r2SCAN predicts that ZrZn₂O₄ [Pc, monoclinic] has a total magnetic moment per atom of 0.00 μB/atom.
r2SCAN+rVV10 gives MgSc2WTe6 [C2/m] (remark: the magnetic order is undecided) a total magnetic moment per atom of 0.20 μB/atom.
r2SCAN+rVV10 predicts that GaInSe [C2/m, monoclinic] has a total magnetic moment per atom of 0.00 μB/atom.
r2SCAN+rVV10 predicts that MoSnO₅ [C2/c, monoclinic] has a total magnetic moment per atom of 0.00 μB/atom.
r2SCAN predicts that VAg₃O₄ [C2, monoclinic] has a total magnetic moment per atom of 0.00 μB/atom.
r2SCAN+rVV10 gives Rh₂SiSe₅ [Pbam, orthorhombic] a total magnetic moment per atom of 0.00 μB/atom.
r2SCAN gives FeCoO₃ [R3̄, rhombohedral] a total magnetic moment per atom of 0.00 μB/atom.
r2SCAN predicts that InBiO₃ [P1̄, triclinic] has a total magnetic moment per atom of 0.00 μB/atom.
r2SCAN+U gives WTi₂O₆ [P4̄2₁m, tetragonal] a total magnetic moment per atom of 0.00 μB/atom.
r2SCAN gives LiAgF4 [Pbcm] a total magnetic moment per atom of 0.00 μB/atom.
r2SCAN0 gives YNdCa₂Li₂F₁₂ [P1, triclinic] (remark: 4f moments left out) a total magnetic moment per atom of 0.00 μB/atom.
r2SCAN+rVV10 gives Ge₂S₄F [C2/c, monoclinic] a total magnetic moment per atom of 0.00 μB/atom.